Li4Sr3Si2N6 (C2/m)
functional: evGW0
calculated band gap: 3.99 eV

wurtzite ZnS, temperature: 300, bands: hse06, carriers: holes, doping: 19
functional: AMSET (r2SCAN's bands fitted to HSE06's, with spin-orbit coupling)
AMSET-calculated p-type mobility at 300 K along the axis with the second-highest mobility: 25 cm²/(V s)
relative contribution of polar optical phonons to hole scattering in the pure crystal at 300 K: 91 %
polar optical phonon scattering rate of holes in the pure crystal at 300 K: 63.7 per ps
hole conductivity σp from AMSET (10¹⁹ holes/cm³, 300 K): 32 S/cm
thermoelectric power from AMSET for 10¹⁹ holes/cm³ at 300 K: 343 uV/K

CuInGe2P4 (Pc)
functional: DFT (r2SCAN)
smallest principal effective mass of holes: 0.26 m₀
highest hole effective mass in any crystal direction: 0.93 m₀
DOS effective mass md* for holes: 0.60 m₀
vertical energy spacing from the valence band edge to the next band below: 0.07 eV
smallest energy separation to the next band among states near the valence band maximum: 0.03 eV
energy separation between the VBM and the opposite-spin valence band edge: 0.00 eV

CsCu6P2 (P4/mmm)
functional: r2SCAN+rVV10
lowest Γ-point optical vibrational wavenumber: -25 cm-1
maximum zone-center phonon frequency without the nonanalytic correction: 355 cm-1

Rb2ScInO4 (P2/m), temperature: 300, carriers: electrons, doping: 19
functional: DFT (r2SCAN)
μe (AMSET, 300 K, second-best axis): 86 cm²/(V s)
POP share of the total electron scattering rate at 300 K (pure crystal): 97 %
intrinsic electron–polar-phonon scattering rate at 300 K: 56.6 per ps
conduction-band deformation potential: 4.6 eV
optical dielectric constant (AMSET input): 3.7
DC dielectric constant specified in the AMSET settings: 14.7

Ti4Rh3 (R-3)
functional: DFT (r2SCAN)
heat of formation: -0.71 eV/atom

CdSbAsO6 (P312)
functional: a calculation of effective masses (r2SCAN on HSE06's structure, without spin-orbit coupling)
smallest principal effective mass of holes: 2.65 m₀
highest hole effective mass in any crystal direction: 7.83 m₀
vertical energy spacing from the valence band edge to the next band below: 0.19 eV
minimum vertical separation between the two lowest conduction bands near the CBM (r2SCAN): 3.66 eV
smallest energy separation to the next band among states near the valence band maximum: 0.01 eV

CaCl2-type CaBr2 (Pnnm)
functional: r2SCAN+rVV10
heat of formation: -2.29 eV/atom
lab value: formation enthalpy = -162.2 kcal/mol (298 K)

Li10Sc3TeI17 (I-4c2)
functional: DFT (r2SCAN)
calculated band gap: 2.22 eV

Be2PdS3 (P42/mmc)
functional: DFT (r2SCAN)
net magnetization: 0.00 μ_B/atom

Nb3N4 (P-6m2)
functional: DFT-LDA
net magnetization: 0.00 μ_B/atom

ThSb (Fm-3m)
functional: r2SCAN+rVV10
spin polarization of the current (negative for minority spin): 0.0 %

Rb2SiAs2F12 (R-3), gap: G0W0
functional: the Bethe-Salpeter equation (on r2SCAN's bands)
lowest singlet exciton binding energy from the Bethe–Salpeter equation: 2.829 eV
energy of the first bright exciton relative to the lowest singlet exciton: 24 meV
splitting between the lowest singlet and the first non-dark singlet: 24 meV
total oscillator strength f_tot of the first bright exciton: 2.68 per nm³
polarization-maximized oscillator strength of the lowest bright excitonic transition: 4.0 per nm³
singlet–triplet energy gap ΔEST: 1956.9 meV

LiTlO2 (I41/amd)
functional: vdW-DF-cx
net magnetization: 0.00 μ_B/atom

CsSn2F5 (Imm2)
functional: r2SCAN+rVV10
net magnetization: 0.00 μ_B/atom

BaPd3P (P4/nmm)
functional: DFT (r2SCAN)
net magnetization: 0.00 μ_B/atom

Ba2AlSi3 (P3m1)
functional: DFT (r2SCAN)
D_calc: 4.01 g/cm^3
energy above the convex hull of competing phases: 25 meV atom⁻¹
cohesion energy: 4.05 eV/atom
Fermi-level density of states: 0.34 per eV per atom

BaBeAlI7 (P1)
functional: r2SCAN+rVV10
bulk modulus: 11 GPa

TlScO2 (R-3m)
functional: hybrid DFT (HSE06)
calculated band gap: 1.45 eV

LaGeSbO6 (P312)
functional: DFT (r2SCAN)
net magnetization: 0.00 μ_B/atom

KAg2NbS4 (I-42m), gap: own, wavelength: 589, thickness: 500
functional: PBE with independent particles and PBE's gap, where absorption reaches 1 per μm
photon energy at α = 1 × 10⁴ cm⁻¹: 0.94 eV

Hg2Cd (P6/mmm), wavelength: 633, thickness: 10
functional: DFT (r2SCAN)
chroma in the L*a*b* color space: 6
total solar absorptance of a smooth, flat surface: 27 %
light transmittance τv for a 10-nm-thick layer: 15 %
spectral bandwidth of optical hyperbolicity: 0.00 eV

Tl2Ba3I8 (C2)
functional: DFT (r2SCAN)
atomic volume: 44.8 Å3/atom

SrHgS2 (C2/m)
functional: DFT (PBEsol)
calculated band gap: 1.91 eV